First-principles data

Ca4As2S [I-42d, #122] | r²SCAN | maximum phonon frequency: 279 cm-1 | frequency of the uppermost LO branch as q → 0: 279 cm-1 | first moment of the normalized phonon density of states: 162 cm-1 | first-moment Debye temperature: 311 K | largest phonon DOS gap: 0 cm-1 | zero-point vibrational energy (ZPVE): 30.1 meV/atom
LiNbWO6 [P-421m, #113] | r²SCAN (remark: signs depend on the cell's orientation) | r41^el: -0.35 pm/V | r63^el: -0.28 pm/V
Ta2Ru3Sn2 [R3m, #160] | r²SCAN | √⟨u²⟩ per Cartesian component for Ta at 298 K: 0.056 Å | √⟨u²⟩ per Cartesian component for Ru at 298 K: 0.054 Å | √⟨u²⟩ per Cartesian component for Sn at 298 K: 0.061 Å
Ca3MoO6 [P21/c] | r²SCAN | band center of the strongest IR absorption: 526 cm-1 | IIR of the strongest band: 1334 km/mol | sum of IR intensities: 11900 km/mol | max. polar LO freq.: 750 cm-1
CsNdTe2 [R-3m, #166] | r2SCAN+rVV10 (remark: 4f levels left out) | calculated direct band gap: 2.18 eV | calculated band gap in the presence of spin-orbit coupling: 1.21 eV | calculated lowest direct energy gap with spin–orbit effects: 1.93 eV
CsLiCl2 [C2/c] | r2SCAN+rVV10 | rms displacement of Cs along the a axis at 298 K: 0.177 Å | square root of the b-axis mean-square displacement of Cs at 298 K: 0.176 Å | square root of the c-axis mean-square displacement (MSD) of Cs at 298 K: 0.158 Å | rms displacement of Li along the a axis at 298 K: 0.162 Å | square root of the b-axis mean-square displacement of Li at 298 K: 0.173 Å | square root of the c-axis mean-square displacement (MSD) of Li at 298 K: 0.149 Å
YSc2N3 [Immm, #71], calculated at 300 K | r²SCAN | cubic anharmonicity of the forces at classical thermal amplitudes as a percentage of the harmonic term: 11 | percent of heat-carrying phonon scattering due to four-phonon processes: 10 | Wigner coherence term as a percentage of total κL: 4
Rb2Hg2PdCl8 [C2/m, #12] | r2SCAN+rVV10 (remark: without LO-TO splitting) | ω_max(Γ): 339 cm-1